Calculated properties

We ran r2SCAN on C2 Sc1 Ta1 (R-3m, #166) and found that its E_f is -0.89 eV per atom.
When Ge2STe (Pm) (+1.6% biaxial strain in the (001) plane, other dimensions held) is calculated with PBEsol, the theoretical minimum vertical band gap is 0.383 eV.
When a sheet of BiSbSeTe2 (+1% biaxial strain in its plane) is calculated with PBE (remark: doubtful), the electron affinity is 4.46 eV.
When W3MoS8 (Imm2) (+2% biaxial strain in the (010) plane) is calculated with GFN1-xTB (tight binding), the hole eff. mass (directional harmonic avg.) is 0.763 m_e, the strain energy is 9.309 meV atom⁻¹ and the average in-plane stress (tensile positive) is 4.201 GPa.